Simulation summary

compound; symmetry; system; functional; remark; γ_surf [J m-2]
ordered Sr0.5Ca0.5AuSn; P-3m1, no. 164; (11-20) surface, 9.6 Å film; HSE06; doubtful: it includes the strain energy of another functional's geometry; 0.87